DFT results

Q: What does r2SCAN with semicore states give for an O atom (bonded to 1 In, 1 Ga and 2 Zn at 1.90 to 2.30 Å) in amorphous InGaZnO4 quenched at 3 K/ps (quenched sample no. 3, free of defects) (remark: such values missed their lab check; a learned potential made the glass)?
A: The ¹⁷O quadrupolar coupling constant C_Q is -3.22 MHz.